compound & symmetry & functional & remark & result \\
\hline
AuBi3O6 & P2/m & GGA-PBEsol & - & shear modulus (Hill average) 28.73 GPa; Young's modulus (Hill average) 77.82 GPa; Poisson's ratio (Hill average) 0.354; longitudinal speed of sound in a polycrystal 3.566 km/s; transverse speed of sound in a polycrystal 1.694 km/s \\
Mg1 S3 Te2 Zn4 & Cm, monoclinic & SevenNet-0 (machine-learned potential) & - & shear modulus (Hill average) 17.20 GPa; Young's modulus (Hill average) 46.49 GPa; highest zone-centre vibration of the computed cell 296.5 cm⁻¹; Poisson's ratio (Hill average) 0.351; longitudinal speed of sound in a polycrystal 4.152 km/s; transverse speed of sound in a polycrystal 1.987 km/s \\
Be4 Cd1 Se6 Zn1 & P1, triclinic & MACE-MPA-0 (machine-learned potential) & - & shear modulus (Hill average) 33.38 GPa; Young's modulus (Hill average) 85.85 GPa; highest zone-centre vibration of the computed cell 498.7 cm⁻¹; energy of mixing from Be2ZnSe3 and Be2CdSe3 in the Cc structure 5.142 meV/atom; Poisson's ratio (Hill average) 0.286; longitudinal speed of sound in a polycrystal 4.866 km/s \\
Ga1 In3 P1 Sb3 & Pm, monoclinic & SevenNet-l3i5 (machine-learned potential) & - & shear modulus (Hill average) 16.34 GPa; Young's modulus (Hill average) 43.24 GPa; Poisson's ratio (Hill average) 0.323; Vickers hardness (empirical estimate) 2.467 GPa; longitudinal speed of sound in a polycrystal 3.466 km/s; transverse speed of sound in a polycrystal 1.771 km/s \\
TiTaAl & P63/mmc & PET-MAD-S 1.6 (machine-learned potential) & - & shear modulus (Hill average) 88.76 GPa; Young's modulus (Hill average) 219.4 GPa; elastic constant C11 268.5 GPa; elastic constant C12 98.29 GPa; elastic constant C13 44.46 GPa; elastic constant C33 335.3 GPa \\
TiNb2Al9 & P-3m1 & PET-OMAD-S (machine-learned potential) & - & shear modulus (Hill average) 52.78 GPa; Young's modulus (Hill average) 136.4 GPa; highest zone-centre vibration of the computed cell 330.8 cm⁻¹; energy of mixing from TiAl3 and NbAl3 in the Pm-3m structure -4.103 meV/atom; Poisson's ratio (Hill average) 0.292; longitudinal speed of sound in a polycrystal 6.503 km/s \\
Mg4ZnO5 & I4/mmm & PET-OMat-S+D3(BJ) (machine-learned potential) & - & shear modulus (Hill average) 113.1 GPa; Young's modulus (Hill average) 276.4 GPa; elastic constant C11 326.5 GPa; elastic constant C12 65.89 GPa; elastic constant C13 104.0 GPa; elastic constant C33 291.9 GPa \\
CsLaSeTe & R3m & PET-OMat-S (machine-learned potential) & - & shear modulus (Hill average) 14.92 GPa; Young's modulus (Hill average) 37.75 GPa; elastic constant C11 48.89 GPa; elastic constant C12 15.65 GPa; elastic constant C13 16.70 GPa; elastic constant C33 44.90 GPa \\
Al1 Pd2 Pt1 & I4/mcm, tetragonal & EAM (force field) & doubtful & shear modulus (Hill average) 54.36 GPa; Young's modulus (Hill average) 149.6 GPa; elastic constant C11 245.6 GPa; elastic constant C12 176.0 GPa; elastic constant C13 179.1 GPa; elastic constant C33 254.7 GPa \\
ordered Ge3.5Si1.5C2 & R3m, rhombohedral & PET-MAD-S 1.6 (machine-learned potential) & - & shear modulus (Hill average) 66.32 GPa; Young's modulus (Hill average) 164.5 GPa; elastic constant C11 182.6 GPa; elastic constant C12 40.56 GPa; elastic constant C13 66.22 GPa; elastic constant C33 262.2 GPa \\
SrAl2S4 & I422 & GGA-PBEsol & - & shear modulus (Hill average) 24.99 GPa; Young's modulus (Hill average) 62.04 GPa; elastic constant C11 61.65 GPa; elastic constant C12 22.24 GPa; elastic constant C13 20.13 GPa \\
Cd1 Mg3 Se1 Te3 & P3m1, trigonal & PET-MAD-S 1.6 (machine-learned potential) & - & shear modulus (Hill average) 11.02 GPa; Young's modulus (Hill average) 30.18 GPa; elastic constant C11 54.09 GPa; elastic constant C12 31.78 GPa; elastic constant C13 27.46 GPa; elastic constant C33 63.93 GPa \\